- interstitially incorporated Cs in amorphous InGaZnO4, charge +1, mean over cells' lowest sites: r²SCAN (remark: this method missed its lab check; a learned potential made the glass) d_NN of Cs 2.74 Å
- interstitial metal atom, Cs, in organosilicate low-k dielectric (SiCOH) with [CH3]/[Si] = 2/3, charge +1, mean over cells' lowest sites: r²SCAN (remark: this method missed its lab check; the glass is a bond-switching model) d_NN of Cs 3.01 Å